{"compound": "cubic Pd2AgSn", "space_group": "Fm-3m, #225", "system": "(110) slab, 6.8 Å film", "method": "HSE12", "work function [eV]": 4.50}
{"compound": "Cu2Al", "system": "film, in (001) orientation,, about 11 Å thick, with In for the outermost Al", "method": "HSE06", "work function [eV]": 4.17}
{"compound": "tetragonal ordered Hf2Sn0.5Ge0.5", "space_group": "P4/mcc, #124", "system": "(101) slab, 6.3 Å film", "method": "optPBE-vdW", "work function [eV]": 3.77}
{"compound": "Sc2CoSiGe", "space_group": "C2/m", "system": "(010) surface, 7.9 Å film", "method": "PBEsol", "work function [eV]": 4.14}
{"compound": "monoclinic PdAg4Sn", "space_group": "C2/m, #12", "system": "(100) slab, 8.6 Å film", "method": "HSE06", "remark": "doubtful", "work function [eV]": 4.19}
{"compound": "tetragonal ScPd7Ge2", "space_group": "I4/mmm, #139", "system": "(100) slab, 6.0 Å film", "method": "PBEsol", "work function [eV]": 4.62}
{"compound": "copper diselenide", "system": "film, in (10-10) orientation,, about 10 Å thick, with Te for the outermost Se", "method": "PBEsol", "work function [eV]": 4.68}
{"compound": "Hf3Au2CuAl3", "space_group": "P-62m", "system": "(10-10) surface, 11.6 Å film", "method": "r2SCAN", "work function [eV]": 4.06}